First-principles data

cubic diamond (carbon), carbon self-interstitial adjacent to interstitial hydrogen, minimum-energy configuration at every charge state by HSE06 -> lowest principal value of the elastic dipole tensor for q = +1, EF = E_VBM (positive = expansive) 21.5 eV, P2 (principal elastic dipole components ordered P1 ≤ P2 ≤ P3, positive = expansive), q = +1, EF = E_VBM 26.8 eV, highest elastic dipole principal value for the defect with charge +1, Fermi level at the top of the valence band (expansion positive) 60.5 eV
amorphous HfO₂ with 6.7 OH per 100 Å² of surface, reaction O-[C4H12NSi]* + Hf(OtBu)4 → O-Hf(OtBu)3* + [C4H12NSi]OtBu (Hf(OtBu)4 = tetrakis(tert-butoxo)hafnium) at a full inhibitor layer of bis(dimethylamino)dimethylsilane (bound by SiMe2(NMe2)2 + H* → SiC4H12N* + C2H7N; 1.7 per nm²), 1.19 nm² supercell by r²SCAN+rVV10 (remark: not checked against measurements; crowded by its periodic images; from a constrained structure, not a true saddle; one patch of a glass that a learned potential made) -> energy barrier with respect to the adsorbed state 2.40 eV
SnS monolayer (SnS structure type), at -2% strain along the zigzag axis with the other axis held, uniform polarization reversal at fixed lattice by HSE06 on r²SCAN+rVV10 geometries (remark: not checked against measurements; not at this method's own saddle) -> FE switching barrier height 89.71 meV per 4-atom cell
amorphous InGaZnO₄ with a low mass density of 5.24 g cm⁻³, In atom (bonded to 5 O; 2.44 Å from the defect) at an O vacancy holding one H (charge +1; as H on metal; the missing O was bonded to 2 In and 1 Ga; nearest metals Ga at 1.8 Å, In at 2.3 Å, In at 2.4 Å, Ga at 3.3 Å and In at 3.4 Å) by LAK on r²SCAN geometries (remark: such values missed their lab check, which had only other elements; a learned potential made the glass) -> ¹¹⁵In quadrupolar coupling constant C_Q 283 MHz